Formula	Symmetry	Case	Theory	Density of states N(E) averaged over approximately EF ± 0.4 eV [states/eV per atom]
Al4In2N3As3	P3m1, #156	+1.5% shear strain between [0001] and [1-100]	HSE06	0.044